Simulation summary

We ran EV93 on the (001) facet of monoclinic manganese metagermanate (10.3 Å film) (remark: not the ground state) and found that its largest local magnetic moment (spin contribution) is 4.554 μ_B. When the (010) facet of Y$_2$Rh$_2$Zn intermetallic in Immm (11.6 Å film) is calculated with HSE03 (remark: doubtful: it includes the strain energy of another functional's geometry), the E$_{surf}$ is 1.4 J/m^2. When lithium on the magnesium site in MgHfZn$_2$ intermetallic in Fm$\bar{3}$m (1 in 8) is calculated with r²SCAN, the D(E) averaged from about 0.4 eV below to about 0.4 eV above E$_F$ is 0.288 states/eV per atom. We ran HSE06 on Cu$_2$CdHfS$_4$ (copper cadmium hafnium sulfide) in Fmm2 (remark: doubtful) and found that its directionally averaged hole effective mass (harmonic mean) is 1.299 m_0. When the (010) facet of Ni$_3$AgSn$_2$Bi intermetallic in Cm (6.3 Å film) is calculated with GGA-PBEsol, the D(E) averaged from about 0.2 eV below to about 0.2 eV above E$_F$ is 0.692 states/eV per atom. When the (110) surface of In2GaAs3 in C2221 (17.0 Å film) is calculated with HSE06, the IP is 5.0 eV. When the (10$\bar{1}$0) facet of AgCrTe$_2$ (silver chromium telluride) in R$\bar{3}$m (3.4 Å film) is calculated with HSE06, the total magnetic moment per atom is 0.8 Bohr magnetons per atom. When manganese on the molybdenum site (site 1 of 3) in WMo$_7$ intermetallic in R$\bar{3}$m (1 in 28) is calculated with GGA-PBEsol, the D(E) averaged from about 0.4 eV below to about 0.4 eV above E$_F$ is 0.677 states/eV per atom, the spin polarization near the Fermi level is 7.89 %, the total spin magnetic moment of the cell is 2.318 μ_B and the largest local magnetic moment (spin contribution) is 2.169 μ_B. We ran HSE06 on a neutral F vacancy (site 3 of 3) in Na3AlF6 in P21/c (40-atom cell, from the pure elements) (remark: doubtful: it includes the strain energy of another functional's geometry) and found that its formation energy E$_f$ is 6.9 eV. We ran rev-vdW-DF2 on the (010) facet of AgH$_3$NBr in P2$_1$/m (14.8 Å film) and found that its IP is 5.4 eV. We ran r²SCAN on the (11$\bar{2}$0) facet of RaCa$_2$Sb$_2$ (radium calcium antimonide) in P$\bar{3}$m1 (10.3 Å film) and found that its calculated direct gap E$_g$,dir is 1.596 eV. When the (11$\bar{2}$0) facet of WRuB$_4$ (tungsten ruthenium boride) in P$\bar{6}$m2 (8.7 Å film) is calculated with r²SCAN, the mean nearest-neighbour (NN) spacing is 1.897 Å, the film thickness measured between the outermost atomic centers is 7.071 Å and the minimum nearest-neighbour distance is 1.673 Å. When LaY$_3$Ni$_4$O$_{10}$ (lanthanum yttrium nickel oxide) in Pm is calculated with HSE06, the crystallographic density D$_x$ is 6.263 g/cc, the mean nearest-neighbour (NN) spacing is 1.994 Å, the lattice parameter along the a axis is 6.332 Å, the b-axis lattice constant is 5.284 Å, the c-axis length is 6.342 Å and the angle between the a and c axes of the conventional cell is 90.44 degrees. When a sheet of scandium oxychloride in Pmmn (3 layers) is calculated with rVV10, the electron affinity is 4.2 eV. When BaCa$_3$Sr$_4$Cd$_8$ intermetallic in R3m is calculated with HISS, the calculated band gap E$_g$ is 0.0 eV. We ran WC on the (010) facet of ScHfAg intermetallic in Pnma (9.5 Å film) and found that its D(E) averaged from about 0.2 eV below to about 0.2 eV above E$_F$ is 1.123 states/eV per atom. We ran HSE06 on RbLi2F3 in Immm and found that its E$_f$ is -2.9 eV per atom. When Hf4Mn in I4/m is calculated with r2SCAN+rVV10, the E$_f$ is 0.0 eV per atom. We ran AM05 on NaCl-type potassium iodide and found that its B$_0$ is 10 GPa. As measured, it has a bulk modulus of 11.7 GPa. When a neutral S vacancy (site 2 of 2) in Y6BiAs2S3 in P-1 (36-atom cell) is calculated with HSE06, the D(E) averaged from about 0.4 eV below to about 0.4 eV above E$_F$ is 0.302 states/eV per atom. When lithium cadmium borate in P$\bar{1}$ is calculated with HSE06, the calculated direct gap E$_g$,dir is 4.298 eV. When B substituting for Al in ScIn2Al2N5 in Imm2 (1 in 10) is calculated with PET-OMat-S (machine-learned potential), the substitution energy E$_{sub}$ is 2.6 eV. We ran r2SCAN+rVV10 on the (010) surface of Sr5Ca in Pmmn (18.7 Å film) and found that its E$_{surf}$ is 0.5 J/m^2. When a neutral Ti vacancy (site 2 of 2) in Ba3Ti4O9 in R-3m (32-atom cell) is calculated with r2SCAN+rVV10, the D(E) averaged from about 0.4 eV below to about 0.4 eV above E$_F$ is 0.219 states/eV per atom, the spin polarization near the Fermi level is 69.74 %, the total spin magnetic moment of the cell is 3.998 μ_B and the largest local magnetic moment (spin contribution) is 0.592 μ_B.